DFT (PBEsol) run on Ge(100)-(2×1), with one H on each dimer atom, band of the rock of CH3 bonded to C (mixed with the skeletal bend at N bonded to two C and Hf; skeletal bend at Hf bonded to Ge and three N; the 3rd highest in wavenumber of 3 such; 2 modes per cell) at the reacting site after the step Ge-H* + Hf(NEtMe)4 → Ge-Hf(NEtMe)3* + HNEtMe, 1.3 nm² cell (remark: not checked against measurements; the product may have lower forms) finished: infrared intensity (per cell, field normal to the surface) = 1.3 km/mol
rev-vdW-DF2 run on uncovered (0001) face of ruthenium, band of the symmetric Ru-C stretch of CH3 bonded to three Ru (one mode per cell) at the reacting site after the step InMe3 → InMe2* + Me*, 1.0 nm² supercell (remark: the product may have lower forms) finished: mean length of the stretching bonds = 2.291 Å
rev-vdW-DF2 run on adsorbed WF6 on tetragonal WSi2(112) (Si termination, 4.8 I/nm² preadsorbed), 1.24 nm² surface supercell (remark: this method missed its lab check on clean surfaces) finished: adsorption energy (negative if bound) = -0.23 eV
DFT (r2SCAN) run on amorphous oxide of In and Ga in the atomic ratio 1:2, O atom (bonded to 1 In and 2 Ga; to 2 In and 2 Ga without the defect; 3.95 Å from the defect) at interstitial H (charge -1; as H on metal; nearest metals In at 1.8 Å, In at 2.0 Å, Ga at 2.7 Å, Ga at 2.9 Å and Ga at 3.0 Å) (remark: such values missed their lab check; a learned potential made the glass; usually not the lowest form at this charge) finished: quadrupole coupling C_Q of ¹⁷O = 3.96 MHz, field-gradient asymmetry η = 0.87
r2SCAN+rVV10 run on Fe single atom + V_S(top) + V_S(bottom), nearest pair, in free-standing 1T-SnS2 monolayer (remark: not checked against measurements; assumes that the spin changes freely; a lower state that displaces an atom of the sheet isn't counted) finished: barrier to pass through the sheet from its deepest site = 1.58 eV
r2SCAN+rVV10 run on (Y, Mo) co-doped anatase TiO2 (2 Y_Ti + 1 Mo_Ti in 16 f.u.), energetically preferred among sampled configurations, mechanically free, P1 structure, axes a ≤ b of the anatase parent cell (remark: not checked against measurements) finished: lattice constant a = 3.781 Å, lattice constant b = 3.837 Å, lattice constant c = 10.020 Å, volume per formula unit = 36.35 Å³, largest deviation of a cell angle from 90° = 0.2 degrees
rev-vdW-DF2 run on clean monoclinic ZrO2(-111), ordered monolayer of the phosphonic acid C11H23O3P (R-PO(OH)2 → RPO3H* + H*, R = undec-10-enyl, H* on a surface anion), 2.25 × 10¹⁴ molecules/cm², 1 per cell (remark: this kind of calculation missed its lab check; protons moved, so the layer isn't quite the equation's product) finished: monolayer thickness (from the uncoated surface's top atom to the molecules', not counting H) = 8.2 Å
rev-vdW-DF2 run on hydroxylated (101) face of α-cristobalite SiO2 with 4.9 OH nm⁻² present as single silanols, band of the Si-O stretch of O bonded to Hf and Si (one mode per cell) at the reacting site after the step O-H* + HfCp2Me2 → O-Hf(C5H5)2Me* + CH4, 1.6 nm² supercell (remark: the product may have lower forms) finished: mean length of the stretching bonds = 1.612 Å
r2SCAN+rVV10 run on CH4 adsorbed on bare tetragonal W2N(001), of the β-Mo2N type, coverage 0.68 per nm², intact (remark: the surface is metastable, as it has a lower form) finished: shortest bond from adsorbate H to surface W = 2.41 Å, largest change in C-H bond length on adsorption = 0.011 Å
HSE06 on r2SCAN geometries run on amorphous In-Ga-Zn oxide (In:Ga:Zn = 4:1:1), Zn atom (bonded to 4 O at 1.93 to 1.99 Å), defect-free, quenched sample 7 (remark: such values missed their lab check; a learned potential made the glass; the sign means little, as η is near 1) finished: quadrupole coupling C_Q of ⁶⁷Zn = -15.8 MHz
rev-vdW-DF2 run on reaction Rh(acac)(cod)* → Rh(cyclo[CH2CH2CHCHCH2CHCHCH])(acac)* + H* on Rh(211) precovered with 1.1 acac per nm², 1.78 nm² cell, acac: acetylacetonate, cod: 1,5-cyclooctadiene finished: C-H distance in the transition state (breaking bond) = 1.45 Å, magnitude of the transition state's imaginary frequency (rigid slab) = 793 cm-1, net Bader charge on the adsorbate in the transition state = -0.35 e, zero-point correction to the forward barrier = -0.13 eV
LDA on r2SCAN+rVV10 geometries run on shorted capacitor of polar (Pca21) Hf0.5Zr0.5O2 (001) on Ti-ended TiN(111) and under Al(111), 8 cation planes thick, ordered alloy, rock-salt TiN and fcc Al strained to fit the film, abrupt single-domain model, polarization counted from cubic fluorite, polarized toward the top interface (remark: not checked against measurements; the top electrode is strained by up to 6.9%; an electrode reconstructed) finished: out-of-plane electric field in the film (negative if it opposes the polarization) = 3.5 MV/cm
DFT (r2SCAN) run on SiGe (F-43m) with Mg replacing 1.56% of the Ge atoms (3.7×10²⁰ cm⁻³), periodically doped ordered alloy, neutral impurities, r2SCAN cell parameters from before doping, excluding SOC (remark: not checked against measurements; its carriers are neither clearly free nor bound; the valence band edge is ill-defined) finished: shift on doping of the lowest level into which the valence band edge splits (minority spin) = -0.248 eV, spectral weight of the lowest level into which the valence band edge splits (minority spin) = 44 %, shift on doping of the second-lowest level into which the valence band edge splits (minority spin) = 0.296 eV, spectral weight of the second-lowest level into which the valence band edge splits (minority spin) = 55 %
ωB97M-V/SMD//B3LYP-D4 run on the intermediate in the aqueous cleavage of the Si-N bond of Si(OH)3-NHSiH3 (a cluster model of silicon nitride) by acid hydrolysis with H3O⁺, 2 further explicit waters, etchant at 1 mol/L, associative path; at this point: adduct finished: Si-N Wiberg bond order (bond to the leaving group) = 0.44, intrinsic atomic orbital charge on the central Si = 1.87 e, intrinsic atomic orbital charge on the leaving N = -0.94 e
PBEsol ΔSCF on r2SCAN+rVV10 geometries run on clean m-HfO2(-111), surface Hf atom (bonded to 6 O, and to O of the adsorbate; 1.2 Å below the adsorbate-free surface's top heavy atom) beside reacted tBuOH (split into C4H9O (on Hf) and H (on O)), surface concentration Γ = 0.76 nm⁻² (remark: its lab check passed, but had no case like this; its calibration, in a metal, may not carry over; other products may be lower; less sure for a transition metal in a compound) finished: core-level Hf 4f7/2 binding energy (from the vacuum level of the adsorbate-free surface, calibrated to one measured line) = 20.87 eV
DFT (r2SCAN) run on SrF2 (Fm-3m), fluorite-type structure, in tension along [100], other stresses relaxed (remark: past the first instability in r2SCAN) finished: distance between the F-F neighbours that the load stretches most (at 47.5% tensile strain) = 4.269 Å, distance between the F-F neighbours that the load stretches most (at 50% tensile strain) = 4.341 Å, distance between the F-F neighbours that the load stretches most (at 52.5% tensile strain) = 4.414 Å, distance between the F-F neighbours that the load stretches most (at 55% tensile strain) = 4.486 Å, distance between the F-F neighbours that the load stretches most (at 57.5% tensile strain) = 4.559 Å, distance between the F-F neighbours that the load stretches most (at 60% tensile strain) = 4.631 Å
PBEsol + non-self-consistent spin-orbit coupling on rescaled r2SCAN geometries run on Al3 Pt2 (No. 164), free-standing 0.85 nm thick (01-12) film, 12-layer slab at 300 K, current in the [01-1-1] direction (remark: not checked against measurements) finished: ballistic conductance per width = 3.03 G₀/nm, ballistic conductance per cross-sectional area = 0.278 ×10¹⁵ S/m², ratio to the bulk's ballistic conductance per area = 0.652, ratio to the bulk's conductivity (at the same constant relaxation time) = 0.305
DFT (r2SCAN) run on Al2 Cu1 (No. 140), free-standing 1.1 nm thick (100) film, 11-layer slab, Al-terminated on both sides, outermost Al–Al interlayer spacing 1.09 Å before relaxation, ordered Cl adlayer on the top surface at 3.5 atoms/nm², transport along [001] at 300 K (remark: not checked against measurements; partly reconstructed from the ideal cut) finished: ballistic conductance per width (Fermi level shifted by -0.2 eV) = 12.2 G₀/nm, ballistic conductance per width (Fermi level shifted by -0.1 eV) = 12.3 G₀/nm, ballistic conductance per width (Fermi level shifted by +0.1 eV) = 10.7 G₀/nm, ballistic conductance per width (Fermi level shifted by +0.2 eV) = 10.3 G₀/nm
r2SCAN+rVV10 with HSE06 band edges run on AlSb (F-43m), vanadium (V, which isn't a vacancy) on Al's site, with the pure elements as reservoirs (remark: not checked against measurements) finished: formation energy with Fermi level in mid gap = 1.30 eV, most stable charge with Fermi level in mid gap = 0.00 e
ωB97X-D3(BJ) run on gas-phase protolysis WH2Cp2 + CH3C(O)OH → WH(CH3C(O)O)Cp2 + H2 finished: activation entropy at 298 K and 1 bar (from separated reactants, singlet path) = -161.6 J/(mol K), zero-point contribution to the activation enthalpy (from separated reactants, singlet path) = -10.8 kJ/mol
PBEsol on HSE06 geometries run on zinc-blende BN, cobalt incorporated on the boron sublattice, charge -1, spin 3/2, about Td symmetry, nucleus: N with 4 B at 1.54 to 1.57 Å, 3.98 Å from the atom with the most spin, mean of 12 alike finished: isotropic ¹⁴N hyperfine coupling a = 1.59 MHz, axial ¹⁴N hyperfine coupling b (A∥ = a + 2b) = 0.26 MHz, quadrupole coupling eQVzz/h of ¹⁴N = -0.43 MHz, net spin on the atom (in its Voronoi cell) = 0.010 electrons
transition-state theory on r2SCAN+rVV10 with PBEsol's prefactor run on a single Pb adatom on Pd(100) (remark: this method missed its lab check on barriers; the slab's magnetism may be an artefact; the prefactor is assumed, and may be tenfold off) finished: rate per path of exchange with a surface atom (25 °C) = 8.4e-07 s⁻¹, rate per path of exchange with a surface atom (100 °C) = 0.0041 s⁻¹, rate per path of exchange with a surface atom (250 °C) = 65 s⁻¹, rate per path of exchange with a surface atom (400 °C) = 14000 s⁻¹
DFT (r2SCAN) run on amorphous In-Ga-Zn oxide (In:Ga:Zn = 1:2:1), Zn atom (bonded to 4 O; 3.96 Å from the defect) at an O vacancy holding two H (charge 0; as two H on metals; the missing O was bonded to 2 Ga and 1 Zn; nearest metals Zn at 1.7 Å, Ga at 1.9 Å, Ga at 2.1 Å, Ga at 3.1 Å and Zn at 3.3 Å) (remark: not checked against measurements; a learned potential made the glass; with the core hole its sign may differ) finished: initial-state Zn 1s binding-energy shift (relative to its element's mean in the defect-free film) = 0.00 eV, initial-state Zn 1s binding-energy shift (relative to the same atom without the defect) = 0.07 eV
a mean-field microkinetic model on r2SCAN+rVV10//rev-vdW-DF2 (worse than guessing on published processes) run on thermal ALD of Ni2Al3 on Al-terminated Ni2Al3(10-11) from Ni(EtCp)2, then Al(CH3CH(CH2)CH3)3, doses: 10 Pa for 2 s then 100 Pa for 10 s, with 5 s purges (remark: this model missed its lab check; the model has no sink for the precursor's carbon, so any that stays limits growth; the cycles deposit an excess of the co-reactant's metal, with solid Al4C3 favoured; the co-reactant alone keeps depositing its own metal; not yet steady) finished: net Al growth per cycle (300 °C) = 4000 atoms/nm², net Ni growth per cycle (300 °C) = 0.00 atoms/nm²